DFT results

r2SCAN predicts that a Ga atom (bonded to 4 O; to 5 O without the defect; 3.84 Å from the defect) at an O vacancy (charge +2; the missing O was bonded to 3 Ga; nearest metals Ga at 2.0 Å, Ga at 2.2 Å, Ga at 2.2 Å, Ga at 3.1 Å and Ga at 3.6 Å) in amorphous Ga-Zn oxide (Ga:Zn = 5:1) (remark: such values missed their lab check; a learned potential made the glass) has a NQCC C_Q for Ga-71 of 33.5 MHz and a η_Q of 0.52.
HSE06 on r²SCAN geometries gives a Ga atom (bonded to 4 O; 2.81 Å from the defect) at interstitial H (charge -1; as H on metal; nearest metals Zn at 1.6 Å, Zn at 1.7 Å, Ga at 2.8 Å, Ga at 3.3 Å and Zn at 3.4 Å) in amorphous Ga-Zn oxide (Ga:Zn = 1:1) (remark: such values missed their lab check; a learned potential made the glass; usually not the lowest form at this charge; includes a lasting rearrangement of the glass) a NQCC C_Q for Ga-71 of -11.6 MHz.